Simulation summary

## Fr2PdBr2Cl2 (I4/mmm)
r2SCAN+rVV10 results
net magnetic moment μ: 0.0 μB/atom

## EuMoO4Br (C2/m)
DFT (r2SCAN) results
remark: the magnetic order is undecided
net magnetic moment μ: 0.0 μB/atom

## LiSr2AlGe2 (Imm2)
DFT (r2SCAN) results
net magnetic moment μ: 0.0 μB/atom

## Sr2BiFeO6 (Fm-3m)
r2SCAN+U results
net magnetic moment μ: 0.0 μB/atom

## FeTaO4 (P2/c)
DFT (PBE) results
net magnetic moment μ: 0.0 μB/atom

## trirutile CuTa2O6
DFT (r2SCAN) results
net magnetic moment μ: 0.1 μB/atom

## Rb3LuCl6 (P21/c)
r2SCAN+rVV10 results
net magnetic moment μ: 0.0 μB/atom

## Gd4Rh7Pb6 (Im-3m)
DFT (r2SCAN) results
net magnetic moment μ: 1.7 μB/atom

## Ba3MgTa2O9 (P-3m1)
DFT (r2SCAN) results
net magnetic moment μ: 0.0 μB/atom

## Li2Si2O5 (P2/c)
DFT (r2SCAN) results
net magnetic moment μ: 0.0 μB/atom

## Ba4Ca5P6 (P31m)
r2SCAN+rVV10 results
net magnetic moment μ: 0.0 μB/atom

## Ag2ZnHfTe4 (P-42m)
DFT (r2SCAN) results
net magnetic moment μ: 0.0 μB/atom

## Cu2GeN2 (I-42d)
HSEsol results
net magnetic moment μ: 0.0 μB/atom

## half-Heusler TiCoAs (F-43m)
DFT (r2SCAN) results
net magnetic moment μ: 0.0 μB/atom

## CoNiBe2 (P4/mmm)
DFT (PBE) results
net magnetic moment μ: 0.0 μB/atom

## ErPt2In (P63/mmc)
DFT (r2SCAN) results
remark: 4f moments left out
net magnetic moment μ: 0.0 μB/atom